DFT results

| crystal | space group | system | functional | remark | result |
|---|---|---|---|---|---|
| HfZrO4 | P-1 | Ce on Zr's site, an ordered alloy | HSE06 | not checked against measurements | 0–0 transition energy for hole capture starting from charge state -1 3.58 eV; Franck–Condon relaxation energy on hole trapping by the -1 charge state 1.09 eV; mean phonon energy ħω for hole capture at q = -1 77 meV; lower bound on the HR factor for hole capture at charge -1 14.3; classical barrier height Eb for nonradiative h⁺ capture at q = -1 1.41 eV; emission peak energy for radiative hole capture in charge state -1 2.48 eV |
| ordered Sc0.125Al0.875N | No. 8 | Pt incorporated on the Sc sublattice, alloy with an ordered atomic arrangement | r2SCAN with HSE06 band edges | - | 0–0 transition energy for hole capture starting from charge state -1 3.12 eV; Franck–Condon relaxation energy on hole trapping by the -1 charge state 0.81 eV; mean phonon energy ħω for hole capture at q = -1 53 meV; lower bound on the HR factor for hole capture at charge -1 15.4; classical barrier height Eb for nonradiative h⁺ capture at q = -1 1.64 eV; emission bandwidth at 300 K for hole capture by a center of charge -1 0.56 eV |
| zinc-blende BP | No. 216 | Cd incorporated on the B sublattice | HSE06 | not converged with the cell's size; not checked against measurements | zero-phonon line energy E_ZPL for capture of an electron by the defect with charge 0 1.23 eV; relaxation energy for electron capture in charge state 0 0.12 eV; mean energy of the phonons coupled to electron capture by a center of charge 0 83 meV; S (Huang–Rhys, lower bound) for e⁻ capture at q = 0 1.5; classical energy barrier to non-radiative electron capture by the defect in charge state 0 2.52 eV; PL peak position for radiative electron capture by the 0 charge state 1.11 eV |
| CuAu-ordered Ga0.5Al0.5As | - | Fe incorporated on the Al sublattice, alloy with an ordered atomic arrangement | r2SCAN with HSE06 band edges | this method missed its lab check on levels | zero-phonon line energy E_ZPL for capture of an electron by the defect with charge 0 0.93 eV |